Computed values

Q: What does PET-OMat-S (machine-learned potential) give for SrCaNI (space group R-3m)?
A: The cell volume per atom is 25.3 A^3/atom.